| formula | space group | case | theory | result |
|---|---|---|---|---|
| ZnGaInO4 | P2/m | Sn–vacancy complex (Sn_Ga–V_Ga), Ga/Zn row ordering, q = -2 | r2SCAN meta-GGA | Bader charge of Ga (one atom 3.6 Å from the defect's centre) 1.91 e; Bader charge of O (mean over 2 atoms 3.7 Å from the defect's centre) -1.32 e; Bader charge of Zn (mean over 2 atoms 4.3 Å from the defect's centre) 1.32 e |
| GaN (10-10) face with all top gallium sites singly occupied by NH2 and all top nitrogen sites singly occupied by hydrogen | - | surface Ga atom (bonded to 4 N; 1.7 Å below the surface's top heavy atom; one of 6 alike) | r²SCAN on r²SCAN+rVV10 geometries | Bader charge of Ga (ground state) 1.64 e; Bader charge of Ga (with the core hole, counting its charge) 1.97 e |
| β-Ga2O3 | C2/m | Sn-on-Ga substitution, charge +1, on the Ga site with 6 O at 1.94 to 2.07 Å, atom: Ga with 6 O at 1.92 to 2.13 Å, 3.1 Å from the defect | r2SCAN meta-GGA | Bader charge of Ga (ground state) 2.00 e; change in the Bader charge of Ga (from the perfect crystal) 0.00 e |